crystal	space group	system	method	result
Sr2Zn3InAl4 intermetallic	P-4m2, #115	neutral In-on-Al antisite (InAl) (site 2 of 3), 30-atom host supercell	DFT-r2SCAN	electronic DOS in a window of about ±0.4 eV centered on the Fermi energy 0.303 states/eV per atom
Zr6AuGa	Pm-3	Si substituting for Ga, 1 in 4	r2SCAN+SOC	electronic DOS in a window of about ±0.4 eV centered on the Fermi energy 0.842 states/eV per atom
Mg3Y3AuAgCu	P3	neutral Au-on-Y antisite, 27-atom cell	DFT-HSE06	electronic DOS in a window of about ±0.4 eV centered on the Fermi energy 0.616 states/eV per atom
LiAlCu6 intermetallic	P4/mmm, #123	-	DFT-PBEsol	electronic DOS in a window of about ±0.4 eV centered on the Fermi energy 0.296 states/eV per atom; mixing energy relative to LiCu3 and AlCu3 in the Pm-3m structure -13.96 meV/atom